{"compound": "rhombohedral ScZr", "space_group": "No. 166", "method": "r2SCAN+D4", "net spin moment [μB/atom]": 0.00}
{"compound": "monoclinic Cu2HgSiTe3S", "space_group": "No. 8", "method": "r2SCAN+rVV10", "net spin moment [μB/atom]": 0.00}
{"compound": "monoclinic RuVO4", "space_group": "No. 13", "method": "r2SCAN meta-GGA", "net spin moment [μB/atom]": 0.00}
{"compound": "rhombohedral LiSiB3", "space_group": "No. 166", "method": "r2SCAN meta-GGA", "net spin moment [μB/atom]": 0.00}
{"compound": "tetragonal MnTiO4", "space_group": "No. 109", "method": "r2SCAN+U", "net spin moment [μB/atom]": 0.00}
{"compound": "tetragonal Ag2In2TiS4", "space_group": "No. 132", "method": "r2SCAN+rVV10", "net spin moment [μB/atom]": 0.00}
{"compound": "hexagonal Si2O", "space_group": "No. 194", "method": "r2SCAN+D4", "net spin moment [μB/atom]": 0.00}
{"compound": "orthorhombic RbGeSbO5", "space_group": "No. 33", "method": "r2SCAN meta-GGA", "net spin moment [μB/atom]": 0.00}
{"compound": "PbSnO3", "space_group": "R-3", "method": "r2SCAN+rVV10", "net spin moment [μB/atom]": 0.00}
{"compound": "monoclinic Ag2CdSiTe3S", "space_group": "No. 8", "method": "r2SCAN+rVV10", "net spin moment [μB/atom]": 0.00}
{"compound": "MnNbO4", "space_group": "P-1", "method": "r2SCAN+U", "net spin moment [μB/atom]": 0.00}
{"compound": "AgCuRh2O4", "space_group": "R-3m", "method": "r2SCAN+U", "net spin moment [μB/atom]": 0.00}
{"compound": "cubic NiCuBe2", "space_group": "No. 225", "method": "r2SCAN+rVV10", "net spin moment [μB/atom]": 0.00}
{"compound": "hexagonal BN", "space_group": "No. 194", "method": "r2SCAN+rVV10", "net spin moment [μB/atom]": 0.00}
{"compound": "monoclinic Ba2WO4(O2)", "space_group": "No. 14", "method": "r2SCAN+rVV10", "net spin moment [μB/atom]": 0.00}
{"compound": "LiIn3AlGeSb3", "space_group": "P1", "method": "r2SCAN meta-GGA", "net spin moment [μB/atom]": 0.00}